First-principles data

Calculations on a C atom (in CH3; bonded to 3 H, and to Al of the surface) of reacted AlMe3 (split into C2H6Al (on F) and CH3 (on Al)) on am-Al2O3 with a surface F concentration of 7.2 at./nm² (coverage 0.90 per nm²) with PBEsol ΔSCF on r²SCAN+rVV10 geometries (remark: not checked against measurements; one small patch, and a learned potential made the glass; the surface is metastable, as it has a lower form; other products may be lower) yield a C 1s XPS chemical shift vs. gas-phase Al(CH3)3 (its C bonded to 3 H and Al) of 0.31 eV.